DFT results

Compound & Case & Functional & Remark & Result \\
\hline
In-Ga-Zn oxide (amorphous, 3:2:1 metal atomic ratio) & O atom (bonded to 2 In and 1 Ga; 3.15 Å from the defect) at an O vacancy (charge 0; the missing O was bonded to 3 In and 1 Ga; nearest metals In at 1.9 Å, In at 2.1 Å, In at 2.4 Å, Ga at 2.4 Å and Ga at 3.7 Å) & LAK on r²SCAN geometries & such values missed their lab check; a learned potential made the glass; it may ionize in a larger cell & quadrupole coupling C_Q of ¹⁷O 4.57 MHz \\
an extra Ir atom in amorphous Ta3N5 & charge +1, Fermi level at mid-gap, mean over cells' lowest sites & DD-PBE0 on r²SCAN geometries & not checked against measurements; a learned potential made the glass & solution energy (against a free Ir atom) -6.69 eV \\
amorphous In-Zn oxide (In:Zn = 1:2) & O atom (of a hydroxyl; neighbours Zn at 1.96 Å (which has 5 O), Zn at 2.02 Å (4 O), Zn at 2.03 Å (4 O); H at 0.968 Å; 0.97 Å from the defect) at interstitial H (charge +1; as a hydroxyl; nearest metals Zn at 2.5 Å, Zn at 2.6 Å, Zn at 2.6 Å, Zn at 2.7 Å and Zn at 2.9 Å), 1 eV broadening, energy scale calibrated to ZnO's measured peak & LAK with a full core hole on r²SCAN geometries & such values missed their lab check; a learned potential made the glass & onset of the O K-edge absorption (where the cross-section reaches 0.25 Mb) 533.57 eV; centroid of the O K-edge absorption (over 528 to 548 eV) 539.84 eV; peak energy of the O K-edge absorption (1st of 4 peaks) 536.0 eV; peak energy of the O K-edge absorption (2nd of 4 peaks) 538.6 eV; peak energy of the O K-edge absorption (3rd of 4 peaks) 544.5 eV; peak energy of the O K-edge absorption (4th of 4 peaks) 546.4 eV \\
H_O-doped TiO2 anatase (I41/amd) at 3.12% O-site occupancy (1.8×10^21 cm^-3) & periodic array of neutral dopants, at the undoped r2SCAN lattice, no spin-orbit coupling & LAK on r²SCAN geometries & not checked against measurements & Fermi level above the conduction band edge (undoped host with as many electrons in jellium) 0.438 eV \\
polar o-phase (Pca21) Hf0.5Zr0.5O2 (111) layer between two grounded Pt (111) contacts & 6 cation planes thick, ordered alloy, fcc Pt strained to fit the film, abrupt single-domain model, polarization counted from cubic fluorite, with W in place of all the outermost cations and 1 O added for each outermost cation at its top interface, polarized toward the top interface & PBEsol on r²SCAN+rVV10 geometries & not checked against measurements; an electrode reconstructed; the film became distorted at an interface; an electrode reconstructed in the reference capacitor & shift of the top interface's electron barrier from the stoichiometric interface's -0.47 eV \\
reaction Cu(hfac)(cod)* + O* → Cu(cod)* + CF3C(O)2CHC(CF3)O* on Cu(111) & cod: 1,5-cyclooctadiene, hfac: hexafluoroacetylacetonate & r²SCAN+rVV10//rev-vdW-DF2 & this method puts whole depositions too far uphill & reaction energy (each species adsorbed separately) -0.55 eV \\
C-type Y2O3 & germanium at the yttrium position (Ge_Y), on the Y site with 6 O neighbours at a mean 2.28 Å, net spin 1 μB at charge -2 and 0 μB at charge -3 & HISS & such values missed their lab check & relaxation energy (charge -2, from the geometry of charge -3) 0.98 eV; Huang Rhys factor (charge -2, from the geometry of charge -3) 23; effective phonon energy (charge -2, along the -2/-3 configuration coordinate) 36 meV; relaxation energy (charge -3, from the geometry of charge -2) 0.95 eV; Huang Rhys factor (charge -3, from the geometry of charge -2) 23; effective phonon energy (charge -3, along the -2/-3 configuration coordinate) 35 meV \\
indium zinc oxide (amorphous, 1 In per 3 Zn) & O atom (neighbours Zn at 1.89 Å (which has 3 O), Zn at 2.06 Å (4 O), Zn at 2.06 Å (4 O), In at 2.25 Å (5 O); 1.57 Å from the defect) at an O vacancy (charge +2; the missing O was bonded to 1 In and 3 Zn; nearest metals Zn at 2.1 Å, Zn at 2.1 Å, In at 2.5 Å, Zn at 2.8 Å and In at 3.3 Å) & LAK ΔSCF on r²SCAN geometries & not checked against measurements; a learned potential made the glass; without the cell's charged background, about 0.2 eV higher per unit of positive charge & core-level O 1s binding-energy shift (relative to its element's mean in the defect-free film) 1.20 eV \\
otherwise H-terminated Si(001)-2×1 & band of the antisymmetric Si-H stretch of SiH2 bonded to Cl and Si (one mode per cell) at the reacting site after the step SiH2Cl2(g) → SiH2Cl* + Cl* (at the two atoms of one dimer (bare Si and bare Si)), 2.4 nm² cell & r²SCAN+rVV10 & not checked against measurements; the product may have lower forms & infrared intensity (per cell, field normal to the surface) 3.1 km/mol \\
gas-phase ligand exchange between Al(CH3)2Cl and SiCl(CH3)3 to form Al(CH3)Cl2 and Si(CH3)4 & - & ωB97M-V//ωB97X-D3(BJ) & not checked against measurements & activation enthalpy at 298 K (from separated reactants, singlet path) 79.6 kJ/mol \\
hydroxylated monoclinic HfO2(001) surface (7.6 bridging OH/nm²) & surface O atom (bonded to 2 Hf, and to Ti of the adsorbate; 0.8 Å below the adsorbate-free surface's top heavy atom; one of 2 alike) beside the adsorbed product of the step O-H* + Ti(OiPr)4 → O-Ti(OiPr)3* + iPrOH, coverage 0.95 per nm² & HSE06 ΔSCF on r²SCAN+rVV10 geometries & its lab check passed, but had no case like this; the product may have lower forms & core-level O 1s binding energy (from the vacuum level of the adsorbate-free surface, calibrated to one measured line) 534.84 eV; core-level O 1s binding-energy shift (relative to the substrate's own line) -0.47 eV \\
gas-phase ion-pair formation e⁻ + Me2S → SMe⁺ (rearranged) + CH3⁻ + e⁻ & parent molecule: dimethyl sulfide & B2GP-PLYP-D3(BJ)//ωB97X-D3(BJ) & not checked against measurements & thermochemical threshold energy at 0 K 10.94 eV \\
Y adatom on a free-standing InSe monolayer containing a single top-layer Se vacancy & - & HSE06+rVV10 on r²SCAN+rVV10 geometries & the same calculation in r2SCAN+rVV10 missed its lab check; may not be converged & energy relative to the free atom (at the transition state for passing through) -3.40 eV; energy relative to an adatom on the pristine sheet (at the transition state for passing through) 0.08 eV \\
zircon-type HfSiO4 & oxygen vacancy adjacent to titanium at the hafnium position (V_O–Ti_Hf), charge -1, spin 1/2, about Cs symmetry, nucleus: O with 1 Si at 1.61 Å, 1 Ti at 2.13 Å and 1 Hf at 2.20 Å, 2.13 Å from the atom with the most spin, mean of 2 alike & hybrid DFT (HSE06) & - & principal ¹⁷O hyperfine value (smallest in size) 1.28 MHz; principal ¹⁷O hyperfine value (middle in size) 6.58 MHz; principal ¹⁷O hyperfine value (largest in size) 7.43 MHz; core-polarization part of the isotropic ¹⁷O hyperfine coupling 0.81 MHz \\
In-Ga-Zn oxide (amorphous, 1:3:6 metal atomic ratio) & O atom (bonded to 3 In and 1 Zn; 3.84 Å from the defect) at an O vacancy holding one H (charge +1; as H on metal; the missing O was bonded to 1 Ga and 3 Zn; nearest metals Zn at 1.7 Å, Zn at 2.1 Å, Ga at 2.7 Å, Zn at 2.7 Å and Ga at 3.5 Å) & DFT (r2SCAN) & not checked against measurements; a learned potential made the glass; without the cell's charged background, about 0.2 eV higher per unit of positive charge; with the core hole its sign may differ & initial-state O 1s binding-energy shift (relative to its element's mean in the defect-free film) -0.13 eV; initial-state O 1s binding-energy shift (relative to the same atom without the defect) 0.03 eV \\
cubic diamond (C) & iron on a lattice site (Fe_C), charge +1, spin 1/2, about D2d symmetry, nucleus: Fe with 4 C at 1.75 Å, part of the defect and with the most spin & DD-PBE0 on HSE06 geometries & transition-metal guests' couplings missed their lab check; the orbital term is left out, and may be large & isotropic ⁵⁷Fe hyperfine coupling a -1.86 MHz; axial ⁵⁷Fe hyperfine coupling b (A∥ = a + 2b) 21.1 MHz \\